{"formula": "amorphous Al2O3 with 7.2×10¹⁴ OH/cm²", "case": "reaction Mo(CO)6 → Mo(CO)5* + CO at a full inhibitor layer of ethanol (bound by EtOH + OH* → C2H5O* + H2O; 5.4 per nm²), less one molecule per cell,, 1.11 nm² cell", "xc": "r²SCAN+rVV10", "remark": "not checked against measurements; one patch of a glass that a learned potential made; the slab has a lower form", "adsorbed-product state energy with respect to the isolated reactants [eV]": 1.94}
{"formula": "the gas-phase ion-pair formation e⁻ + SnH3(tBu) → SnH3⁻ + tBu⁺ + e⁻", "xc": "ωB97M-V//ωB97X-D3(BJ)", "remark": "not checked against measurements", "thermochemical reaction threshold ΔE(0 K) [eV]": 7.24}